Simulation summary

SOGGA gives CrLaSe3 (No. 62) a magnetic moment per atom of 0.60 μ_B/atom.
DFT-HSE06 gives the (110) surface of CoGe2Ir (No. 225) (6.3 Å thick) a magnetic moment per atom of 0.42 μ_B/atom.
DFT-r2SCAN gives the (101) surface of GdSn2Zn (No. 129) (11.9 Å thick) a magnetic moment per atom of 1.81 μ_B/atom.
DFT-PBEsol predicts that the (10-11) surface of FeRh4Si2 (No. 166) (10.4 Å thick) has a magnetic moment per atom of 0.60 μ_B/atom.